First-principles data

The (11-20) surface of CdZnSeTe (P3m1) (8.5 Å film) was studied in PBEsol, where its surface energy σ equals 0.1 J m-2.
Within HSE06@PBE, a (010)-oriented surface of gallium niobate (Cmmm) (10.0 Å film) is found to have a calculated E_g (direct) of 3.648 eV.
Within PBEsol, sodium indium sulfide (NaInS2) (R-3m) is found to have an isotropic shear modulus μ (Hill approximation) of 30.83 GPa, a Young's modulus (Voigt–Reuss–Hill average) of 76.96 GPa, an elastic tensor component C11 of 108.3 GPa, an elastic tensor component C12 of 36.44 GPa, an elastic tensor component C13 of 26.05 GPa and an elastic tensor component C33 of 75.00 GPa.
Within PBE0@PBE, a (010)-oriented surface of yttrium indium nitride (YIn2N3) (Immm) (9.6 Å film) is found to have an E_vac − E_VBM of 5.0 eV.